1. tetragonal Sr$_{5}$Bi$_{2}$O$_{2}$ (space group P4/mmm, No. 123), evaluated at temperature T = 300 K: r2SCAN+rVV10 lattice thermal conductivity along the a axis within a single 100 nm grain 2.2 W/mK, lattice thermal conductivity along the b axis within a single 100 nm grain 2.2 W/mK, c-axis lattice thermal conductivity of a single 100 nm grain 1.6 W/mK
2. cubic Cd$_{4}$TeSe$_{3}$ (space group P$\bar{4}$3m, No. 215), conduction electrons: r2SCAN + SOC (PF/τ)_max (300 K) 1.2 ×10¹⁰ W/(m K² s), (PF/τ)_max (600 K) 3.2 ×10¹⁰ W/(m K² s), (PF/τ)_max (900 K) 5.9 ×10¹⁰ W/(m K² s)
3. monoclinic VF$_{4}$ (space group P2$_{1}$/c, No. 14), evaluated at temperature T = 300 K: r2SCAN+U+rVV10 median MFP of heat-carrying phonons 3.1 nm, median group velocity v$_{g}$ of the heat carriers 2.5 km s⁻¹, median lifetime of heat-carrying phonons 1.3 ps
4. monoclinic Y$_{3}$Co$_{2}$Ge$_{4}$ (space group C2/m, No. 12): DFT-r2SCAN (remark: without LO-TO splitting) top zone-centre optical mode 279 cm-1
5. rhombohedral BiCd$_{2}$SbO$_{6}$ (space group R3, No. 146): DFT-r2SCAN root-mean-square displacement of Bi along one axis at 0 K 0.031 angstrom, root-mean-square displacement of Cd along one axis at 0 K 0.039 angstrom, root-mean-square displacement of Sb along one axis at 0 K 0.030 angstrom, root-mean-square displacement of O along one axis at 0 K 0.059 angstrom
6. tetragonal AgHg$_{2}$BSe$_{4}$ (space group I$\bar{4}$, No. 82): r2SCAN+rVV10 electronic density of states N(E$_{F}$) with SO coupling 0.004 per eV per atom
7. tetragonal Y$_{2}$Cu$_{2}$In (space group P4/mbm, No. 127): DFT-r2SCAN rms displacement of Y along c at 298 K 0.089 angstrom, r.m.s. amplitude of thermal vibration of Y transverse to the c-axis at T = 298 K 0.095 angstrom, rms displacement of Cu along c at 298 K 0.109 angstrom, r.m.s. amplitude of thermal vibration of Cu transverse to the c-axis at T = 298 K 0.100 angstrom, rms displacement of In along c at 298 K 0.121 angstrom, r.m.s. amplitude of thermal vibration of In transverse to the c-axis at T = 298 K 0.094 angstrom
8. rhombohedral Y$_{2}$FeRu$_{3}$ (space group R$\bar{3}$m, No. 166): DFT-PBEsol plasma frequency of the majority-spin carriers 2.6 eV, density of states at the Fermi energy in the majority spin channel 0.26 per eV per atom, e–ph coupling parameter λ$_{maj}$ of majority-spin electrons 0.50, majority-spin transport electron-phonon coupling constant 0.41, Drude plasma energy ħω_p in the minority-spin channel 2.7 eV, minority-spin density of states at the Fermi level 0.55 per eV per atom
9. orthorhombic BaPbSi$_{2}$O$_{6}$ (space group Cmcm, No. 63), holes in the valence band: HSE06 + SOC Seebeck coefficient (1e+18 cm⁻³ doping, 600 K) 796 μV K⁻¹, Seebeck coefficient (1e+19 cm⁻³ doping, 600 K) 597 μV K⁻¹, Seebeck coefficient (1e+20 cm⁻³ doping, 600 K) 399 μV K⁻¹, Seebeck coefficient (1e+21 cm⁻³ doping, 600 K) 202 μV K⁻¹
10. hexagonal ZnTe (space group P6$_{3}$mc, No. 186): r2SCAN and r2SCAN+rVV10 (remark: signs depend on the cell's orientation) linear electro-optic coefficient r$_{33}$ -4.16 pm/V, linear electro-optic coefficient r$_{13}$ 1.77 pm/V, linear electro-optic coefficient r$_{51}$ 1.63 pm/V
11. monoclinic Ca$_{2}$MnZrO$_{6}$ (space group P2$_{1}$/c, No. 14), evaluated at temperature T = 600 K: r2SCAN+U median MFP of heat-carrying phonons 15 nm, median group velocity v$_{g}$ of the heat carriers 3.9 km s⁻¹, median lifetime of heat-carrying phonons 3.2 ps
12. Ag3TaS4 (space group P-43m): r2SCAN and r2SCAN+rVV10 (remark: signs depend on the cell's orientation) r$_{41}$^ion -0.26 pm/V
13. Hf2Pd2AlBi (space group I-42d), electrons: r2SCAN + SOC (remark: The undoped crystal's own electrons and holes change the coefficient by 10 μV/K or more up to 10¹⁹ per cm³ at 600 K and up to 10²⁰ at 900 K, and the second set's often at heavier doping and lower temperature too. Those values hang on the gap, and on giving electrons and holes the same relaxation time. HSE06 gives these bands a gap of 0.56 eV) Seebeck coefficient (1e+18 cm⁻³ doping, 900 K) -106 μV K⁻¹, Seebeck coefficient (1e+19 cm⁻³ doping, 900 K) -194 μV K⁻¹, Seebeck coefficient (1e+20 cm⁻³ doping, 900 K) -270 μV K⁻¹, Seebeck coefficient (1e+21 cm⁻³ doping, 900 K) -124 μV K⁻¹
14. hexagonal InTe (space group P$\bar{6}$m2, No. 187), evaluated at temperature T = 300 K: r2SCAN+rVV10 cubic force at classical thermal amplitudes (% of harmonic) 19, percentage contribution of four-phonon processes to the scattering of heat-carrying phonons 17, percent of lattice heat conduction due to interband phonon tunneling 1
15. rhombohedral Cd$_{4}$ZnTe$_{5}$ (space group R3m, No. 160): r2SCAN + SOC (remark: The undoped crystal's own electrons and holes change the coefficient by 10 μV/K or more up to 10¹⁸ per cm³ at 900 K, and the second set's often at heavier doping and lower temperature too. Those values hang on the gap, and on giving electrons and holes the same relaxation time. r2SCAN usually makes a gap too narrow. HSE06 gives these bands a gap of 1.28 eV) intrinsic carrier concentration at 600 K 1.2e+15 cm^-3, intrinsic carrier concentration at 900 K 5.3e+16 cm^-3
16. trigonal Pr$_{2}$O$_{2}$(CN$_{2}$) (space group P$\bar{3}$m1, No. 164): DFT-r2SCAN specific heat capacity at constant volume c$_{V}$ (T = 298 K) 0.367 J/g·K
17. Ag3SeO3F3 (space group R3), holes: r2SCAN + SOC (remark: The undoped crystal's own electrons and holes change the coefficient by 10 μV/K or more up to 10²¹ per cm³ at 300 K, up to 10²¹ at 600 K and up to 10²¹ at 900 K, and the second set's often at heavier doping and lower temperature too. Those values, of which some even have their sign reversed, hang on the overlap, and on giving electrons and holes the same relaxation time. r2SCAN can close a real gap. HSE06 gives these bands a gap of 0.95 eV; The holes are so heavy that they may hop rather than move in bands, which the calculation assumes) Seebeck coefficient (1e+18 cm⁻³ doping, 300 K) -32 μV K⁻¹, Seebeck coefficient (1e+19 cm⁻³ doping, 300 K) -29 μV K⁻¹, Seebeck coefficient (1e+20 cm⁻³ doping, 300 K) -6 μV K⁻¹, Seebeck coefficient (1e+21 cm⁻³ doping, 300 K) 94 μV K⁻¹
18. rhombohedral Ba$_{4}$Se$_{3}$S (space group R$\bar{3}$m, No. 166): DFT-HSE06 electronic contribution to the dielectric constant 4.59, optical index n 2.14, optical anisotropy Δn 0.001, sub-bandgap reflectance 0.132, electronic contribution to the polarizability 36.6 Å³ per formula unit
19. orthorhombic Cu$_{2}$HgSnSe$_{2}$S$_{2}$ (space group Fmm2, No. 42): DFT-r2SCAN phonon band center 152 cm-1, equivalent Debye temperature for the first phonon frequency moment 291 K, widest gap in the phonon density of states 24 cm-1, zero-point energy correction 28.2 meV/atom, specific heat capacity at constant volume c$_{V}$ (T = 298 K) 0.282 J/g·K
20. tetragonal CdZnSe$_{2}$ (space group P$\bar{4}$m2, No. 115): HSE06 + SOC thermopower S (undoped, a direction, 900 K) -689 μV K⁻¹, c-axis Seebeck coefficient α$_{c}$ (undoped, T = 900 K) -713 μV K⁻¹
21. NaLiNi(PO4)F (space group P21/c): r2SCAN+U averaged Na self-IFC 47 N/m, averaged Li self-IFC 68 N/m, averaged Ni self-IFC 216 N/m, averaged P self-IFC 1020 N/m, averaged O self-IFC 340 N/m, averaged F self-IFC 114 N/m
22. monoclinic CuF2 (space group P21/c): r2SCAN and HSE06 band center of the strongest IR absorption 496 cm-1, integrated molar absorption coefficient of the strongest IR band 236 km/mol, sum of IR intensities 638 km/mol, ω$_{LO}$,max 620 cm-1
23. monoclinic InSbSe (space group Pm, No. 6): DFT-HSE06 electronic contribution to the dielectric constant 7.60, optical index n 2.76, optical anisotropy Δn 0.411, sub-bandgap reflectance 0.219, electronic contribution to the polarizability 16.4 Å³ per formula unit
24. trigonal Na$_{2}$GeTeO$_{6}$ (space group P$\bar{3}$1c, No. 163), holes in the valence band: r2SCAN + SOC (remark: The holes are so heavy that they may hop rather than move in bands, which the calculation assumes) Seebeck coefficient (1e+18 cm⁻³ doping, 900 K) 952 μV K⁻¹, Seebeck coefficient (1e+19 cm⁻³ doping, 900 K) 754 μV K⁻¹, Seebeck coefficient (1e+20 cm⁻³ doping, 900 K) 555 μV K⁻¹, Seebeck coefficient (1e+21 cm⁻³ doping, 900 K) 357 μV K⁻¹